Task: estimate the SevenNet-0 (machine-learned potential) result for NiCu15 (P-6m2).
Answer: E_form 0.0 eV per atom

Task: estimate the r²SCAN result for Sc3IrZn2 (P4/mmm).
Answer: mean density of states in a window of roughly ±0.4 eV centred on EF 0.583 states/eV per atom